Simulation summary

Bi adatom on free-standing monolayer InSe; HSE06 hybrid DFT; most stable charge with Fermi level in mid gap 1 e; highest stable charge 1 e; lowest stable charge 0.00 e
C_Se point defect in suspended monolayer 1T-ZrSe₂; dielectric-dependent range-separated hybrid r2SCAN; most stable charge with Fermi level in mid gap -2 e; highest stable charge 2 e; lowest stable charge -2 e